Calculated properties

PBEsol run on Mn5CdS (P4/mmm), in the unit cell of Mn5CdSe finished: density of states N(E) averaged over approximately E_F ± 0.4 eV = 0.824 states/eV per atom, maximum site-projected spin moment = 3.399 Bohr magnetons
PBE+SOC run on NbMo3Te8 (P-6m2) finished: density of states N(E) averaged over approximately E_F ± 0.4 eV = 0.275 states/eV per atom
PBE+rVV10L run on W3SnSSe7 (P3m1) finished: density of states N(E) averaged over approximately E_F ± 0.4 eV = 0.171 states/eV per atom
PBE+D3(BJ) run on V2Hf2S7Se (P3m1) finished: density of states N(E) averaged over approximately E_F ± 0.4 eV = 0.397 states/eV per atom, electron spin polarization in an energy window around E_F = 67.62 %, maximum site-projected spin moment = 1.047 Bohr magnetons
WC run on Ga3Te2S (P-3m1), P3m1 configuration, 17% heteroatomic pairs (remark: doubtful: a label or description may not fit the structure that was computed) finished: density of states N(E) averaged over approximately E_F ± 0.4 eV = 0.378 states/eV per atom
PBEsol run on Pd2Au7Sn3 (P3m1), on the lattice of Pd2Co7Sn3 finished: density of states N(E) averaged over approximately E_F ± 0.4 eV = 0.265 states/eV per atom
optB88-vdW run on ZrTi4Nb3N8 (R3m) finished: density of states N(E) averaged over approximately E_F ± 0.4 eV = 0.426 states/eV per atom
PBEsol run on VNb2TaO8 (Pm), +4.5% [010]/[100] shear strain finished: density of states N(E) averaged over approximately E_F ± 0.4 eV = 0.483 states/eV per atom, electron spin polarization in an energy window around E_F = 33.95 %, maximum site-projected spin moment = 1.770 Bohr magnetons, strain energy per atom = 6.586 meV per atom, shear component of the stress tensor = 4.127 GPa